First-principles data

| Formula | Symmetry | Method | Result |
|---|---|---|---|
| PdPt₁₀In₆ | C2/m | r2SCAN | states at the Fermi level 0.31 per eV per atom |
| Ag₃Zn₂F₈ | C2/m | r2SCAN | hole mass (at 9° from the normal to the bc plane) 2.8 m_e; hole mass (along b) 2.9 m_e; hole mass (at 9° from c) 19 m_e |
| ordered Hf₀.₅Zr₂.₅N₂ | C2/m | r2SCAN | interband ε2 (0.5 eV) 44; interband ε2 (0.75 eV) 33; interband ε2 (1 eV) 33; interband ε2 (1.25 eV) 23; interband ε2 (1.5 eV) 23; interband ε2 (2 eV) 20 |
| Hf₂FeAl₃ | P6₃/mmc | r2SCAN + spin-orbit coupling | magnetic anisotropy constant -4.11 MJ/m³; magnetic anisotropy energy -2.5 meV per magnetic atom |
| Y₂Rh₆C | Fm3̄m | r2SCAN | shear modulus 86.2 GPa; Young's modulus 225 GPa; Poisson ratio 0.31; density 9.95 g/cm³; hydrostatic bulk modulus 192 GPa; universal anisotropy index 0.20 |
| WTeO₆ | Fm3̄m | r2SCAN | electron density of states mass 0.65 m_e; effective density of conduction states at 300 K 1.3e+19 per cm³; distance to the next conduction band 0.81 eV; hole mass 1.7 m_e; hole density of states mass 9.5 m_e; effective density of valence states at 300 K 7.3e+20 per cm³ |
| SrSnSb | P4/nmm | r2SCAN+rVV10 | energy of formation -0.7 eV/atom |
| Ni₃Rh₃Ga₂ | Pmmm | r2SCAN | resistivity times mean free path along worst axis 33.7 ×10⁻¹⁶ Ω m² |